First-principles data

Q: What does r²SCAN give for the (100) surface of ScHfTi<sub>2</sub>Sb<sub>2</sub> in I4mm (t<sub>film</sub> = 9.9 Å)?
A: The density of states within about 0.2 eV of the Fermi level is 1.063 states/eV per atom.

Task: estimate the r²SCAN result for the (10-10) surface of Sr3AuIn3Ge2 in P-62m (13.0 Å film).
Answer: density of states within about 0.2 eV of the Fermi level 0.401 states/eV per atom

Task: estimate the r²SCAN result for the (11-20) surface of Sc<sub>2</sub>BiSe in R3m (t<sub>film</sub> = 3.9 Å).
Answer: density of states within about 0.2 eV of the Fermi level 0.782 states/eV per atom

Task: estimate the DFT-LDA result for the (110) surface of Ti<sub>7</sub>Mn<sub>2</sub> in C2/m (t<sub>film</sub> = 11.5 Å).
Answer: density of states within about 0.2 eV of the Fermi level 1.150 states/eV per atom